Calculated properties

Q: What does r2SCAN+rVV10 give for a surface Ta atom (bonded to 5 N, and to Cl and W of the adsorbate; 0.4 Å below the adsorbate-free surface's top heavy atom; one of 2 alike) beside intact adsorbed WCl5 on bare cubic TaN(100), distorted (coverage 0.65 per nm²) (remark: the thin slab distorts; the surface is metastable, as it has a lower form)?
A: The shortest bond length Ta-N is 2.21 Å, the longest bond length Ta-N is 2.33 Å, the bond length Ta-Cl (to the adsorbate) is 2.41 Å and the bond length Ta-W (to the adsorbate) is 2.70 Å.